Simulation summary

## Ca₇Mn₁₆BeAs₁₆ [Cm], (201) slab
DFT-r2SCAN results
surface energy per unit area: 0.60 J/m2

## In₃Hf₆N₄ [P6̄m2], (0001) slab
DFT-r2SCAN results
vacuum work function: 3.96 eV

## PtAlTe [P2₁/c]
r2SCAN+rVV10 results
formation energy from the elements: -0.66 eV/atom

## ZnGa(PO₄)F₂ [Pna2₁]
DFT-HSE06 results
theoretical electronic band gap: 6.00 eV

## Al4Si3O12 [I222]
derived from a search for surface states (r2SCAN) results
bulk bandgap retention at the surface with a semilocal functional: 85 %

## CrB-type niobium monoboride, (010) slab
DFT-r2SCAN results
remark: on (010), with the saddle 0.66 eV below the gas
Ea(NH₃(g) dissociative adsorption, r2SCAN): 0.00 eV

## Pt₂GeSi [P2₁/c]
DFT-r2SCAN results
net magnetic moment μ: 0.00 μB per atom

## ScHf₇TiN₁₁ [Cm]
DFT-r2SCAN results
remark: the magnetic order is undecided
net magnetic moment μ: 0.00 μB per atom

## Cu₄SiS₄ [Pnma]
DFT-r2SCAN results
density: 4.60 g/cm^3
energy above the convex hull of competing phases: 67 meV per atom
energy of cohesion: 3.97 eV/atom

## GdSb₁₇As₆S₃₆ [P1]
r2SCAN+rVV10 results
bulk modulus B0: 23 GPa

## PtIrO₄ [Cmmm]
DFT-r2SCAN results
density: 11.56 g/cm^3
energy above the convex hull of competing phases: 29 meV per atom
energy of cohesion: 4.79 eV/atom
electronic DOS g(EF): 0.32 per eV per atom

## Ge₂MoN₄ [P2₁/m]
DFT-r2SCAN results
V/N: 13.0 Å^3/atom

## gallium oxide (Ga₂O₃) [C2/m], (001) slab
band alignment in G0W0 (on r2SCAN's bands) results
remark: the crystal distorts in a learned potential
E_vac − E_VBM at the G0W0 level: 9.88 eV
G0W0 electron affinity of the most stable surface: 6.44 eV
measured: Ga2O3 (β): electron affinity 4 eV (bulk)

## Cs2Co3Ga13 [Pmma]
r2SCAN+rVV10 results
G-modulus: 33 GPa
elastic modulus: 83 GPa

## CdInAsTe [Pmn2₁]
r2SCAN+rVV10 results
G-modulus: 20 GPa
elastic modulus: 52 GPa

## Cs₃PbLa₄Ta₅O₂₁ [P1]
DFT-r2SCAN results
density: 6.49 g/cm^3
energy above the convex hull of competing phases: 66 meV per atom
energy of cohesion: 6.60 eV/atom